Simulation summary

formula & symmetry & functional & bulk modulus [GPa] \\
\hline
rhombohedral ZrAuCuNi$_{3}$ & R3m & EAM (force field) & 161 \\
hexagonal Hf$_{6}$Sn$_{2}$Ge & P$\bar{6}$2m & PET-OMAD-S (machine-learned potential) & 117 \\
ScGe2 & P21/m & r²SCAN & 84 \\
BaCaAu2 & Fm-3m & PET-MAD-S 1.6 (machine-learned potential) & 42 \\
Sc6PtSe2 & P-62m & GGA-PBEsol & 88 \\
orthorhombic Fe$_{3}$PtNi$_{2}$ & Cmmm & EAM (force field) & 159 \\
trigonal IrCo$_{4}$Pt & P$\bar{3}$m1 & GGA-PBEsol & 258 \\
CuBi3O6 & P2/m & MACE-MPA-0+D3(BJ) (machine-learned potential) & 98 \\
monoclinic Ag$_{4}$Cu$_{2}$Ni$_{3}$ & Cm & EAM (force field) & 112 \\
tetragonal BaSr$_{2}$CaSb$_{2}$O & I4mm & DFT-LDA & 42 \\
orthorhombic Sc$_{3}$Ru$_{2}$Co & Cmmm & SevenNet-0 (machine-learned potential) & 144 \\
HgGePAs & Cc & GGA-PBEsol & 68 \\